Simulation summary

Q: What does r2SCAN give for an extra B atom in amorphous Ru50Ti50 (relaxed from the largest voids, mean over sites) (remark: this method missed its lab check; a learned potential made the glass; single hops understate the barrier to diffusion)?
A: The minimum migration energy for one hop is 0.79 eV.